We ran AM05+SOC on Nb3Fe (P4/mmm) and found that its calculated band gap is 0.00 eV.
When La2Ir4GaPb3 (P-4m2) is calculated with r2SCAN+SOC, the calculated band gap is 0.00 eV.
We ran SCAN+rVV10 on Mg₆Ir₂Ag (P3̄m1, no. 164) and found that its density of states within about 0.2 eV of the Fermi level is 0.398 states/eV per atom.
When CoPd3 (Pmmn) (spins up-up-down-down) is calculated with r2SCAN meta-GGA, the net moment is 0.00 μB per atom. As measured, CoPd3 (phase not stated) has a saturation moment per atom of 0.84 μB.
When TaPt2 (Fd-3m) (on the lattice of TaCo2) is calculated with MACE-MPA-0 (machine-learned potential), the shear modulus (Hill average) is 274.2 GPa, the Young's modulus (Hill average) is 741.2 GPa, the elastic constant C11 is 1088 GPa, the elastic constant C12 is 702.3 GPa, the elastic constant C44 is 347.4 GPa and the Poisson's ratio (Hill average) is 0.351.
When Ag5PdSn2 (R3m) is calculated with DFT (PBEsol), the energy of formation is -0.11 eV per atom.
We ran PET-OMat-S (machine-learned potential) on CoRh6Ag (P4/mmm) (remark: not the ground state) and found that its volume is 14.2 Å³ per atom.
We ran DFT (PBEsol) on Al₂Ni (I4₁/amd, no. 141) and found that its volume is 13.9 Å³ per atom.
We ran DFT (PBEsol) on AgAlO₂ (P6₃/mmc, no. 194) and found that its median energy of the optical transitions is 4.807 eV.
When Ca₃Y (Cmmm, no. 65) is calculated with PET-OMAD-S (machine-learned potential), the energy of formation is 0.08 eV per atom.
We ran WC on Cu₂Nb₂SeS₅ (Cm, no. 8) (remark: doubtful: it includes the strain energy of another functional's geometry) and found that its energy of formation is -0.78 eV per atom.
When C₆H₁₀F₆N₂Si (P2/c, no. 13) is calculated with DD-r2SCANH, the calculated band gap is 7.81 eV.
When Be₂Si₂P₃As (Pm, no. 6) (P1 order with 50% unlike pairs) is calculated with r2SCAN meta-GGA, the energy of formation is -0.33 eV per atom.
When PtLi5 (C2/m) (on the lattice of PtAu5) is calculated with r2SCAN meta-GGA, the density of states within about 0.2 eV of the Fermi level is 0.362 states/eV per atom.
We ran rSCAN on L12 Ni₃Al (remark: doubtful: it includes the strain energy of another functional's geometry) and found that its energy of formation is -0.42 eV per atom. When it is measured, the formation enthalpy is -150.8 kJ/mol (α').
We ran MACE-MPA-0+D3(BJ) (machine-learned potential) on Ca₃SiO (Imma, no. 74) (-2% uniaxial strain along [100]) and found that its energy relative to the unstrained cell is 3.078 meV/atom and its uniaxial stress, positive in tension is -2.418 GPa.